{"formula": "TaCrNi14", "sg": "P4/mmm", "xc": "r²SCAN", "D(E_F) [per eV per atom]": 1.20}
{"formula": "Co1 Cr1 Mo1", "sg": "No. 74", "xc": "r²SCAN", "D(E_F) [per eV per atom]": 0.65}
{"formula": "Fe1 Mn3", "sg": "No. 123", "xc": "r²SCAN", "D(E_F) [per eV per atom]": 0.44}
{"formula": "Ba3 P1", "sg": "No. 166", "xc": "r²SCAN+rVV10", "D(E_F) [per eV per atom]": 0.18}
{"formula": "Au1 Ca3", "sg": "No. 11", "xc": "r²SCAN", "D(E_F) [per eV per atom]": 0.85}
{"formula": "Ca5 Mg3", "sg": "No. 123", "xc": "r²SCAN", "D(E_F) [per eV per atom]": 0.90}
{"formula": "Ga4 Ge2 Ru1 Y2", "sg": "No. 139", "xc": "r²SCAN", "D(E_F) [per eV per atom]": 0.38}
{"formula": "Cu2 Te2 Tl1", "sg": "No. 139", "xc": "r²SCAN", "D(E_F) [per eV per atom]": 0.33}
{"formula": "Gd2 O5 Te2 Ti2", "sg": "No. 139", "xc": "r²SCAN+rVV10", "D(E_F) [per eV per atom]": 0.16}
{"formula": "Al1 Ca1 O6 Te1", "sg": "No. 163", "xc": "r²SCAN", "D(E_F) [per eV per atom]": 0.54}
{"formula": "V4CAs2", "sg": "Pbam", "xc": "r²SCAN", "D(E_F) [per eV per atom]": 0.54}
{"formula": "Cd2 Cs3 F9 K1", "sg": "No. 164", "xc": "r²SCAN", "D(E_F) [per eV per atom]": 0.27}
{"formula": "Cu2 Y2 Zn15", "sg": "No. 166", "xc": "r²SCAN", "D(E_F) [per eV per atom]": 0.35}
{"formula": "Co1 Mn3 Sc2", "sg": "No. 12", "xc": "r²SCAN", "D(E_F) [per eV per atom]": 0.75}
{"formula": "Ir2 Mg3 Sr1", "sg": "No. 191", "xc": "r²SCAN", "D(E_F) [per eV per atom]": 0.47}
{"formula": "Ag1 Al3", "sg": "No. 13", "xc": "r²SCAN", "D(E_F) [per eV per atom]": 0.34}
{"formula": "Ge1 Mg2 Pt3", "sg": "No. 166", "xc": "r²SCAN", "D(E_F) [per eV per atom]": 0.27}
{"formula": "As1 Ni1 Sb1", "sg": "No. 31", "xc": "r²SCAN", "D(E_F) [per eV per atom]": 0.43}
{"formula": "Rh1 Ti5 Zn4", "sg": "No. 123", "xc": "r²SCAN", "D(E_F) [per eV per atom]": 0.53}
{"formula": "Cu5Zn", "sg": "C2/m", "xc": "r²SCAN", "D(E_F) [per eV per atom]": 0.28}
{"formula": "Al2 Ga8 Zn1", "sg": "No. 12", "xc": "r²SCAN", "D(E_F) [per eV per atom]": 0.34}
{"formula": "La7Sn3N2", "sg": "Cmmm", "xc": "r²SCAN", "D(E_F) [per eV per atom]": 0.56}
{"formula": "Sc1 Se3 Ti1", "sg": "No. 12", "xc": "r²SCAN", "D(E_F) [per eV per atom]": 0.17}
{"formula": "La1 Ni10 Sr1", "sg": "No. 47", "xc": "r²SCAN", "D(E_F) [per eV per atom]": 0.72}